Formula; Symmetry; System; Method; Remark; Defect formation energy [eV]
Co2AlGe; Fm-3m; neutral Al-on-Ge antisite, 32-atom cell, from the pure elements; BEEF-vdW; doubtful: it includes the strain energy of another functional's geometry; -1.28
Ba3ScHf2O9; P-3m1, #164; neutral vacancy on the oxygen sublattice (V_O) (next to 1 Hf and 1 Sc), 30-atom cell, from the pure elements; HSE; doubtful: it includes the strain energy of another functional's geometry; -1.27
Y2Pd4GaSn3; P-4m2, #115; neutral vacancy on the yttrium sublattice (V_Y), 30-atom cell, from the pure elements; r²SCAN; -; 3.57
NiAu4Cu2; I4/mmm; neutral Au-on-Ni antisite, 28-atom cell, from the pure elements; GGA-PBEsol; -; 0.25
pyrite-type PdN2; -; neutral vacancy on the palladium sublattice (V_Pd), 48-atom cell, Pd-rich; GGA-PBEsol; doubtful; 1.13
TiNb2Ru4Al; R-3m; neutral Nb-on-Ti antisite, 32-atom cell, from the pure elements; r2SCAN+SOC; doubtful: it includes the strain energy of another functional's geometry; 1.39
YScCu; I4mm, #107; neutral yttrium-on-copper antisite (Y_Cu), 27-atom cell, from the pure elements; r2SCAN+SOC; doubtful: it includes the strain energy of another functional's geometry; 1.66
Pb3SeTe2; P-1; neutral Te interstitial, 24-atom cell, from the pure elements; GGA-PBEsol; doubtful; 1.96